r²SCAN+D3(BJ) gives CaThI$_{6}$ [#12] a hole effective mass (harmonic mean over directions) of 1.273 m₀.
PET-MAD-S 1.6 (machine-learned potential) predicts that NaLiCa$_{2}$SbP [#6] has a volume per atom of 28 Å^3/atom.